Computed values

formula, symmetry, case, theory, remark, m_e* [mₑ]
Ba2YInSe5, Cmc21, -, DFT (PBEsol), -, 0.20
Li2BiAsF12, P-1, +0.5% uniaxial deformation along [001], DFT (PBE), doubtful, 2.02
T2-phase sodium niobium oxide, -, -, DFT (PBE), doubtful, 0.42
W2MoO9, Cmmm, +1.5% (001) biaxial strain, DFT (PBEsol), doubtful: the gap is so narrow that the bands may be inverted, 0.23
Mg4PbSiO8, F-43m, -, DFT (PBEsol), -, 0.24
KNiPS4, P42/mnm, -, DFT (PBE), -, 1.09
Hf2TiSnO8, P-42m, -, DFT (PBE), doubtful, 1.53
LiAgH2O2, Pma2, at a pressure of 6 GPa, DFT (PBEsol), doubtful, 0.65
orthorhombic germanium monosulfide, Pnma, +3% (100) biaxial strain, rSCAN, -, 0.31
Zr3PtS8, R-3m, "-3% biaxial strain in the (11-20) plane, other dimensions held", DFT (PBE), doubtful: the gap is so narrow that the bands may be inverted, 0.43
SnGe3Si2N8, Pm, -, DFT (PBEsol), -, 0.31
BaCaZr2O6, Cmmm, -, DFT (PBE), -, 0.54
CsCaI3 (cesium calcium iodide), Pnma, using the RbCaI3 cell parameters, revPBE, -, 0.73
Zr2TiGeO8, Cm, -2.4% (010) biaxial strain, DFT (PBEsol), doubtful, 4.30
Sn3SiO8, Pmmm, -, DFT (PBE), -, 0.19
Ba2SrTi3O9, Amm2, -1.5% (001) biaxial strain, DFT (PBEsol), -, 0.60